Calculated properties

Crystal & Space group & Case & Method & Remark & Substitution energy [eV] \\
\hline
In3GaSe3S & P3m1 & Sb substituting for S, under -3% of biaxial strain in the (0001) plane (on the ordered crystal's own axes), 1 in 4 & PBE+D3(BJ) & - & 2.5 \\
titanium monosilicide (TiSi) & Cmmm & niobium on the titanium site, 1/16 substitution & r²SCAN & doubtful: it includes the strain energy of another functional's geometry & 0.5 \\
GeSi$_3$C$_3$Sn & P3m1 & antimony on the germanium site, 1/4 substitution & DFT-LDA & doubtful: it includes the strain energy of another functional's geometry & 1.4 \\
C & - & P substituting for C in a sheet, 1 in 32 & GGA-PBEsol & doubtful & 3.0 \\
cubic ceria & - & chlorine on the oxygen site, 1/16 substitution & GGA-PBE & - & 3.8 \\
Al$_2$Ga$_3$InN$_6$ & P3m1 & selenium on the nitrogen site (site 5 of 6), 1/18 substitution & PBE+D3(BJ) & doubtful: it includes the strain energy of another functional's geometry & 2.5 \\
tantalum pentoxide (Ta$_2$O$_5$) & Cmmm & fluorine on the oxygen site (site 1 of 3), 1/20 substitution & r²SCAN & doubtful: it includes the strain energy of another functional's geometry & -0.2 \\
PbGe$_7$ & Pmm2 & arsenic on the germanium site (site 4 of 5), 1/28 substitution & r²SCAN & - & 0.2 \\
β-gallium nitride & - & silicon on the gallium site, 1/27 substitution & MACE-MPA-0+D3(BJ) (machine-learned potential) & - & -1.3 \\
Sn$_2$S$_2$SeTe & P3m1 & iodine on the tellurium site, ε$_{biaxial}$ = +1%, strain plane (0001) in the ordered-cell basis, doping level 1/4 & PBE+D3(BJ) & - & -0.9 \\
AgCaP & P-62m & cadmium on the silver site, 1/9 substitution & GGA-PBEsol & - & 0.9 \\
Al$_2$In$_3$P$_4$As & Cm & zinc on the indium site (site 2 of 3), 1/9 substitution & GGA-PBEsol & - & 0.6 \\
Al$_3$GaP$_2$As$_2$ & Pm & lead on the gallium site, 1/4 substitution & MACE-MPA-0 (machine-learned potential) & - & 1.7 \\
TiWAl6 & P4/mmm & Sc substituting for Ti, 1 in 4 & MACE-MPA-0 (machine-learned potential) & - & 0.4 \\
ordered Sc$_{0.75}$In$_{0.25}$N & Cmmm & aluminum on the indium site, 1/4 substitution & DFT-LDA & doubtful: it includes the strain energy of another functional's geometry & -2.8 \\
BiSb3Te6 & - & Cl substituting for Te (site 2 of 6) in a sheet, 1 in 12 & GGA-PBE & - & -0.2 \\